Simulation summary

Crystal & Symmetry & Case & Method & Remark & Result \\
\hline
ScTi2N3 & Immm & - & PBEsol & - & formation energy -1.99 eV per atom \\
Ga3Al3NAs5 & Pm & neutral Al-on-As antisite (site 1 of 5), 24-atom cell, from the pure elements & PBEsol & - & formation energy 2.91 eV \\
BiF₃ & Pnma & - & HSE12s & - & theoretical smallest direct gap 6.217 eV \\
LiCa₄Sc₃ & Cmmm & - & r2SCAN & - & volume 32.1 Å³ per atom \\
TiPt₅P & P4/mmm & neutral titanium interstitial (Tiᵢ), 28-site supercell & BEEF-vdW & - & density of states within about 0.4 eV of the Fermi level 0.875 states/eV per atom \\
SiSbTe₃ & R3̄ & - & LDA & - & mean electron effective mass 0.11 electron masses \\
ScHfTe₄ & P2/m & - & HSE12 & - & density of states within about 0.2 eV of the Fermi level 0.288 states/eV per atom \\
HfBr2I2 & P2/c & neutral Br vacancy, 30-atom cell & PBEsol & - & theoretical widest gap near the Fermi level 1.516 eV; theoretical gap between filled and empty levels 0.472 eV \\
Co2Pt3Ni & P-3m1 & (0001) surface, 6.4 Å film & PBEsol & - & work function 5.21 eV \\
TaNbW₂C₃ & R3m & - & PBEsol+DMFT & - & largest lasting moment of a d shell in the paramagnet 0.048 μB; largest instantaneous moment of a d shell 1.688 μB \\
SrPSe3 & P21/c & S substituting for Se (site 2 of 3), 1 in 24 & HSE06 & - & lattice constant a 7.063 Å; lattice constant b 7.890 Å; lattice constant c 11.95 Å; mean distance from the doped site to its nearest neighbour 2.026 Å; change in volume per atom -0.374 % \\
Ta₄CoSi & I422 & (100) facet, 9.2 Å thick layer & HSE06 & doubtful: it includes the strain energy of another functional's geometry & surface energy 3.31 J/m² \\